DFT results

GW (G0W0 from r2SCAN) run on AlCl4Ga3S4 in Cm finished: theoretical band gap = 5.63 eV
MACE-MPA-0 (machine-learned potential) run on C5Ca4FeNi2 in C2/m (remark: not the ground state) finished: volume per atom = 15.8 Å³ per atom
WC run on Ba2N4SbV in P4mm (remark: doubtful: it includes the strain energy of another functional's geometry) finished: ΔEf = -0.52 eV/atom
HSE06 run on BeCd2SeTe2 in Imm2, with the lattice vectors of BeZn2SeTe2 finished: average nearest-neighbor distance ⟨dNN⟩ = 2.377 angstrom, mean bond length between the Cd site and its 4 nearest neighbours = 2.661 angstrom
RPA@r2SCAN run on ordered W0.5Mo0.5Se2 in Cmm2 finished: ΔEf = -0.67 eV/atom
vdW-DF-cx run on ε-Au3In, biaxial ε∥ = +0.75%, (001) plane finished: N(E) within ~0.2 eV of EF = 0.313 states/eV per atom
DSH run on GeHgLi2S2Se2 in Fmm2 finished: theoretical band gap = 2.64 eV
PBEsol run on CrPt12Sn3 in P4/mmm finished: volume per atom = 15.7 Å³ per atom
PBEsol run on La2N2Se2Sn in I4/mmm finished: volume per atom = 19.4 Å³ per atom
PBEsol+DMFT run on CFeGaSc2 in P4/mmm finished: largest local d moment surviving at long times in the paramagnet = 0.489 Bohr magnetons, instantaneous d-shell moment (maximum over sites) = 1.841 Bohr magnetons, effective mass enhancement = 1.397
HSE06 run on CuFe3NiPt in Pmm2, under 2.5 GPa pressure finished: N(E) within ~0.2 eV of EF = 0.357 states/eV per atom, electron spin polarization in an energy window around EF = -42.24 %, largest on-site spin moment = 3.405 Bohr magnetons
HSE06 run on Co6MnMo in P-6m2 finished: N(E) within ~0.2 eV of EF = 0.340 states/eV per atom, electron spin polarization in an energy window around EF = -23.99 %, largest on-site spin moment = 4.125 Bohr magnetons
HSE06 run on CGaW2 in P6_3/mmc finished: stiffness matrix element C33 = 345.8 GPa, stiffness matrix element C44 = 144.4 GPa, ν (Hill average) = 0.298, polycrystalline P-wave velocity = 5.147 km/s, aggregate shear-wave velocity VS = 2.760 km/s, θD^el = 388.6 K
vdW-DF-cx run on ordered In0.25Ga0.75Ni in R-3m finished: N(E) within ~0.2 eV of EF = 0.449 states/eV per atom
SevenNet-l3i5 (machine-learned potential) run on Al2C3Cr5 in R-3m finished: frequency of the lowest Γ-point optical mode (negative values denote imaginary frequencies) = 60.78 cm^-1
MACE-MPA-0 (machine-learned potential) run on Cl2F2KRu in P4/mmm finished: modulus of rigidity (Hill average) = 22.33 GPa, E_VRH = 58.16 GPa, stiffness matrix element C11 = 143.9 GPa, stiffness matrix element C12 = 15.44 GPa, stiffness matrix element C13 = 13.05 GPa, stiffness matrix element C33 = 84.20 GPa
PBEsol run on AuBi3In3 in I4mm (remark: doubtful) finished: N(E) within ~0.2 eV of EF = 0.462 states/eV per atom
PBEsol run on Co3MoW in Cc finished: ΔEf = 0.05 eV/atom
TASK run on Rh7Sn3 in C2/m, under 6 GPa pressure finished: theoretical band gap = 0.00 eV
PBEsol run on As2Cu3K2Rb in R-3m finished: frequency of the lowest Γ-point optical mode (negative values denote imaginary frequencies) = 59.17 cm^-1
PBEsol run on CInSSc in P2/m, +0.5% uniaxial strain parallel to [001] finished: N(E) within ~0.2 eV of EF = 0.151 states/eV per atom, E(ε) − E(0) = 0.155 meV per atom, uniaxial stress (tension positive) = 0.823 GPa
HSE06 run on Cl6Cs3Rh in R-3 finished: ΔEf = -1.63 eV/atom
rev-vdW-DF2 run on HfNbPt2Te8 in C2/m finished: N(E) within ~0.4 eV of EF = 0.428 states/eV per atom
GW (G0W0 from PBE) run on Pb3Y in Pm-3m (remark: doubtful) finished: N(E) within ~0.2 eV of EF = 0.566 states/eV per atom, average Fermi velocity = 5.689 10⁵ m/s